Calculated properties

Ag1 F2 H1 (#194) by DFT (r2SCAN) (remark: without LO-TO splitting) => highest phonon wavenumber at q = 0 (without LO–TO splitting) 2018 cm^-1
InGa2Al2Sb5 (I-4m2) by DFT (PBEsol) => B_0 51 GPa
Mg3 Se1 Te3 Zn1 (#160) by PET-OMAD-S (machine-learned potential) => formation energy -0.80 eV/atom
Hf4 N2 S1 Zn1 (#187) by MACE-MPA-0 (machine-learned potential) (remark: without LO-TO splitting) => highest phonon wavenumber at q = 0 (without LO–TO splitting) 410 cm^-1